First-principles data

H2InI3Br2 in P1 / MACE-MPA-0+D3(BJ) (machine-learned potential) / B0 6 GPa
ordered La2Se0.75S2.25 in Pm, #6 / GGA-PBEsol / B0 75 GPa